Task: estimate the r2SCAN-D4//ωB97X-D3(BJ) result for the gas-phase dissociative electron attachment e⁻ + Cr(OH)2 → Cr(OH)⁻ + OH (remark: not checked against measurements).
Answer: 0 K thermochemical limit for the reaction 3.52 eV

Q: What does r2SCAN+rVV10 give for the reaction OH* + ethanedithiol → C2H5S2* + H2O (ethanedithiol = 1,2-ethanedithiol) on amorphous HfO2 with 6.7 OH per 100 Å² of surface (1.19 nm² surface unit cell) (remark: one patch of a glass that a learned potential made)?
A: The QTAIM charge of the reacting O atom at the transition state is -1.25 e, the QTAIM charge of the reacting S atom at the transition state is -0.46 e and the QTAIM charge of the reacting H atom at the transition state is 0.43 e.